{"formula": "NiSO4·H2O", "sg": "C2/c", "xc": "r2SCAN+U", "spin magnetic moment of Ni [Bohr magnetons]": 1.73}